First-principles data

1. bare, unpassivated (110) InP, surface In atom (bonded to 3 P, and to C of the adsorbate; 0.1 Å below the adsorbate-free surface's top heavy atom) beside reacted GaMe3 (split into C2H6Ga (on P) and CH3 (on In)), coverage 0.68 per nm²: r2SCAN on r2SCAN+rVV10 geometries (remark: other products may be lower) Bader charge on In in the ground state 1.01 e, Bader charge on core-ionised In, counting the hole's positive charge 1.21 e
2. Si2 Ti1 (No. 70), vacancy-mediated In diffusion, on Si's site, paired with a vacancy of Si, axes a < b < c: DFT-r2SCAN net Bader charge of the In atom in the transition state -0.38 e, magnetic moment of In at the transition state 0.0 μB, transition-state relaxation volume 13.2 Å³, closest In-Si contact in the saddle-point configuration 2.55 Å, closest In-Ti contact in the saddle-point configuration 2.57 Å
3. one In atom inserted into an a-C:H network containing 36% hydrogen, charge +1, mean over cells' lowest sites: DFT-r2SCAN (remark: the glass is a bond-switching model) Bader charge on the In atom 0.72 e, total spin moment of the cell 0 μB
4. bixbyite In2O3 (Ia-3), Te on O's site, charge +2, atom: In with 4 O at 2.05 to 2.17 Å and 1 Te at 2.60 Å, 2.6 Å from the defect: DFT-r2SCAN ground-state Bader charge of In 1.69 e, shift in the QTAIM atomic charge of In from its value in the defect-free crystal -0.24 e
5. InGaZnO4 (P2/m), vacancy of In, Ga and Zn ordered in rows, charge -3, on the In site with 6 O at 2.15 to 2.21 Å, atom: In with 6 O at 2.06 to 2.32 Å, 3.2 Å from the defect: DFT-r2SCAN ground-state Bader charge of In 1.93 e, shift in the QTAIM atomic charge of In from its value in the defect-free crystal -0.01 e
6. Au (No. 225), substitutional In on the Au site at the (111) intrinsic stacking fault: r2SCAN (VASP) net atomic charge of In from Bader analysis, site nearest the fault plane 1.0 e, closest indium–gold contact at the position nearest the plane of the fault 2.927 Å, In off-site displacement (site nearest the fault plane) 0.02 Å, Q_Bader(In), far from the fault 1.0 e, shortest nearest-neighbour distance d(In–Au) at a site remote from the fault 2.924 Å, off-site shift Δr(In) at a site remote from the fault 0.00 Å
7. an extra In atom in organosilicate glass (SiCOH) with one methyl group to each Si, charge +1, mean over cells' lowest sites: DFT-r2SCAN (remark: the glass is a bond-switching model) Bader charge on the In atom 0.87 e, total spin moment of the cell 0 μB
8. bare In0.5Ga0.5As(110), surface In atom (bonded to 3 As; 0.7 Å below the surface's top heavy atom; one of 3 alike): r2SCAN on r2SCAN+rVV10 geometries (remark: the alloy is an ordered stand-in) Bader charge on In in the ground state 0.72 e, Bader charge on core-ionised In, counting the hole's positive charge 0.78 e
9. Ni1 Si1 (No. 62), vacancy-mediated In diffusion, on Si's site, paired with a vacancy of Si, axes b < a < c: DFT-r2SCAN Bader charge of In in the lowest-energy configuration 0.60 e, In magnetic moment in the lowest-energy configuration 0.0 μB, relaxation volume in the lowest-energy state 3.4 Å³, shortest In–Ni interatomic distance in the most stable configuration 2.42 Å, shortest In–Si interatomic distance in the most stable configuration 2.69 Å
10. an extra In atom in amorphous SiO2, charge +1, mean over cells' lowest sites: DFT-r2SCAN (remark: a learned potential made the glass) Bader charge on the In atom 0.92 e, total spin moment of the cell 0 μB
11. one In atom on free-standing monolayer 1H-MoSe2 with one Mo vacancy, where it lands: r2SCAN+rVV10 Bader charge on the In atom 1.18 e, In magnetic moment (Hirshfeld) 0.08 μB, total spin moment of the cell 3 μB, shortest In-Se distance 2.69 Å
12. WSi2 (I4/mmm), In migration by the vacancy mechanism, on Si's site, paired with a vacancy of Si: DFT-r2SCAN Bader charge of In in the lowest-energy configuration 0.36 e, In magnetic moment in the lowest-energy configuration 0.0 μB, relaxation volume in the lowest-energy state 6.5 Å³, shortest In–Si interatomic distance in the most stable configuration 2.61 Å, shortest In–W interatomic distance in the most stable configuration 2.64 Å
13. α-quartz SiO2(0001) with 9.7 geminal silanols per nm², In atom (bonded to 3 C, and to O of the surface) of intact adsorbed InMe3, coverage 0.70 per nm²: r2SCAN on r2SCAN+rVV10 geometries Bader charge on In in the ground state 1.26 e, Bader charge on core-ionised In, counting the hole's positive charge 1.63 e, adsorbate's uptake of Bader electrons in response to core ionisation (overstates the charge transfer) 0.10
14. In adatom on free-standing single-layer 1T-PtSe₂ with a V_Pt monovacancy, where it lands from above: r2SCAN+rVV10 Bader charge on the In atom 0.69 e, In magnetic moment (Hirshfeld) 0.02 μB, total spin moment of the cell 1 μB, shortest In-Se distance 2.84 Å
15. single In atom on free-standing ML 1T-SnS₂ with a top-bottom S vacancy pair at the shortest possible separation, where it lands: r2SCAN+rVV10 Bader charge on the In atom 0.65 e, In magnetic moment (Hirshfeld) 0.03 μB, total spin moment of the cell 1 μB, shortest In-S distance 2.82 Å
16. clean Ru(0001), In atom (in CH3In; bonded to C, and to 3 Ru of the surface) of reacted InMe3 (split into CH3In (on Ru) and 2 × CH3 (on Ru)), coverage 0.99 per nm²: r2SCAN on r2SCAN+rVV10 geometries (remark: other products may be lower) Bader charge on In in the ground state 0.67 e, Bader charge on core-ionised In, counting the hole's positive charge 0.59 e, adsorbate's uptake of Bader electrons in response to core ionisation (overstates the charge transfer) 1.06
17. one In atom on free-standing monolayer h-BN with a 21.8° tilt boundary of pentagons and heptagons, with N-N bonds, where it lands from below: r2SCAN+rVV10 Bader charge on the In atom 0.07 e, In magnetic moment (Hirshfeld) 0.78 μB, total spin moment of the cell 1 μB, shortest In-N distance 2.85 Å
18. one In atom on defect-free freestanding single-layer 1T-ZrS₂, where it lands: r2SCAN+rVV10 Bader charge on the In atom 0.75 e, shortest In-S distance 2.85 Å
19. bare α-Al2O3(0001), In atom (in CH3In; bonded to C, and to 3 O of the surface) of reacted InMe3 (split into CH3In (on O) and 2 × CH3 (on Al)), coverage 0.73 per nm²: r2SCAN on r2SCAN+rVV10 geometries (remark: other products may be lower) Bader charge on In in the ground state 1.61 e, Bader charge on core-ionised In, counting the hole's positive charge 2.00 e, adsorbate's uptake of Bader electrons in response to core ionisation (overstates the charge transfer) 0.28
20. monoclinic HfO₂ (No. 14), F-In pair (F_O–In_Hf), charge 0, on the O site with 3 Hf at 2.04 to 2.14 Å, atom: In with 6 O at 2.10 to 2.33 Å and 1 F at 2.37 Å, part of the defect: DFT-r2SCAN ground-state Bader charge of In 2.02 e
21. C1 Si1 (No. 186), substitutional In on the Si site at the (5,3) triple Shockley stacking fault on the (0001) plane, 4H polytype, Zhdanov numbers counted towards the Si face, charge -1: r2SCAN (VASP) net atomic charge of In from Bader analysis, site nearest the fault plane 1.2 e, closest indium–carbon contact at the position nearest the plane of the fault 2.120 Å, In off-site displacement (site nearest the fault plane) 0.00 Å, Q_Bader(In), far from the fault 1.2 e, shortest nearest-neighbour distance d(In–C) at a site remote from the fault 2.122 Å, off-site shift Δr(In) at a site remote from the fault 0.01 Å
22. one In atom on free-standing monolayer 1H-MoS2 with two neighbouring empty S columns, where it lands: r2SCAN+rVV10 Bader charge on the In atom 0.56 e, In magnetic moment (Hirshfeld) 0.01 μB, total spin moment of the cell 1 μB, shortest In-Mo distance 3.31 Å
23. B4 ZnO, In-N pair (In_Zn–N_O), charge 0, atom: In with 1 N at 2.04 Å and 3 O at 2.09 Å, part of the defect: DFT-r2SCAN ground-state Bader charge of In 1.69 e
24. one In atom on a free-standing 1H-WSe₂ sheet with an O impurity on one Se site of the upper surface, where it lands from above: r2SCAN+rVV10 Bader charge on the In atom 0.78 e, shortest In-O distance 2.26 Å
25. an extra In atom in amorphous Si4O5N2, charge +2, mean over cells' lowest sites: DFT-r2SCAN (remark: a learned potential made the glass) Bader charge on the In atom 1.26 e, total spin moment of the cell 1 μB
26. an extra In atom in amorphous Ta2O5, charge +3, mean over cells: DFT-r2SCAN (remark: a learned potential made the glass) q_Bader(In) at the migration saddle 1.98 e, N↑ − N↓ at the saddle point of migration 0 μB, NN distance of In (migration transition state, TS) 2.01 Å, E_strain of the glass (transition state of migration) 4.77 eV
27. In atom dissolved interstitially in amorphous Ta₂N, relaxed from the largest voids, mean over sites: DFT-r2SCAN (remark: a learned potential made the glass) net Bader charge on In at the saddle point of the lowest-barrier jump -0.47 e, V_Bader(In) at the lowest-barrier saddle point 20.7 Å³, m_In at the transition state (TS) of the lowest-barrier hop 0.0 μB, d_min(In–X), X = any atom, at the lowest-energy-barrier saddle point 2.62 Å
28. BN (F-43m), In on B's site at the coherent twin boundary on (111), a rotation twin, charge 0: DFT-r2SCAN net atomic charge of In from Bader analysis, site nearest the fault plane 1.68 e, nearest-neighbour distance of In at the site closest to the fault plane 1.91 Å, Q_Bader(In), far from the fault 1.68 e, dNN(In) far from the fault 1.913 Å, relaxation volume far from the fault 15.9 Å³